CuZn2WO6 (P1) | PBE0 | calculated maximum bandgap in the neighbourhood of the Fermi energy: 3.902 eV | calculated energy separation between the highest filled and lowest empty states: 3.902 eV | highest spin moment of any atom: 0.758 μB
Pt3Pd2Cu(10-10) surface (P-3m1), 9.4-Å-thick slab | r²SCAN | nearest-neighbor distance averaged over all atoms: 2.649 angstrom | slab thickness d between the centres of the outermost atoms: 8.451 angstrom | shortest nearest-neighbor distance: 2.558 angstrom
TiTaC (R3m), neutral Ti-site vacancy (VTi) (site 1 of 2), pure-element reservoirs, 24-atom supercell | MACE-MPA-0 (machine-learned potential) | E_form: 4.15 eV
BeZn2Te3(100) surface (Imm2), 8.4-Å-thick slab | SevenNet-0 (machine-learned potential) | surface energy γ: 0.25 J/m²
TiIrAu(100) surface (C2/m), 8.7-Å-thick slab | HSE | workfunction: 4.73 eV
MnCoO4(110) surface (Imma), 4.0-Å-thick slab | r²SCAN (remark: doubtful) | surface energy γ: 1.14 J/m²
Hg4Zn2Se3Te3 (Pm), As-for-Se substitution (AsSe) (site 1 of 3), site fraction 1/6 | optB88-vdW | calculated energy separation between the highest filled and lowest empty states: 0.000 eV
MgZrSn, slab cut parallel to the (001) plane, approximately 8 Å thick, indexed in the ordered unit cell, with Pb on the outermost Sn sites | TM | calculated electronic band gap: 0.00 eV